r2SCAN gives Ti5SnN (titanium tin nitride) [C2/m] a shear elastic modulus of 64 GPa and a Young's modulus of 167 GPa.
r2SCAN gives Ti4V5Mo3B8C4 [Amm2] a mass density of 6.08 g/cm3, a cohesive energy E_c of 6.60 eV atom⁻¹ and a DOS at the Fermi level of 0.493 per eV per atom.